First-principles data

With LDA, we obtain for 3C-SiC in F-43m (remark: doubtful: it includes the strain energy of another functional's geometry) an energy per atom referenced to the P3m1 structure of -777.7 meV atom⁻¹.